Simulation summary

Al1 Ga1 In1 P3 (space group P3m1) by PET-OMat-S (machine-learned potential) → mean atomic volume 22.6 Å^3/atom
ZrNiAl-type YPdAl, -2% isotropic strain within the (11-20) plane by PET-OMAD-S (machine-learned potential) → mean atomic volume 19.1 Å^3/atom